At the r2SCAN level, a neutral Ti vacancy in Y2TiNbSi2 (space group P-4m2) (24-atom cell, from the pure elements) shows an E_f of 3.06 eV. According to PBEsol, the neutral Sc_Ag defect in tetragonal Sc₂PdAg (space group P4/mmm, no. 123) (32-atom supercell, referenced to the pure elements) has an E_f of 1.24 eV. At the r2SCAN level, the neutral V_O defect (4-fold site) in tetragonal CdSnWO₆ (space group P4₂nm, no. 102) (36-atom supercell, referenced to the pure elements) shows an E_f of 3.94 eV. According to HSE06, the neutral V_Se defect (site 2 of 4) in monoclinic Pb₆SnSe₄Te₃ (space group Cm, no. 8) (42-atom supercell, referenced to the pure elements) (remark: doubtful: it includes the strain energy of another functional's geometry) has an E_f of 2.31 eV.